compound	space group	system	theory	theoretical bandgap of the junction crystal including SOC [eV]
Be$_2$InGa$_3$Sn$_2$As$_8$	P2	-	HSE06 with spin-orbit coupling, on the junction's k-mesh	1.00
CdGaAsS	R3m	donors: 5, acceptors: 5, bias: 0.3	HSE06 with spin-orbit coupling, on the junction's k-mesh	1.26
Ag2MgSiSe4	I-4	donors: 10, acceptors: 10, bias: 0.3	HSE06 with spin-orbit coupling, on the junction's k-mesh	2.15
CsMgZnBiSe	C222$_1$	donors: 10, acceptors: 10, bias: 0.3	HSE06 with spin-orbit coupling, on the junction's k-mesh	1.31
In$_3$AlGeSiAs$_4$	Pmn2$_1$	-	HSE06 with spin-orbit coupling, on the junction's k-mesh	1.02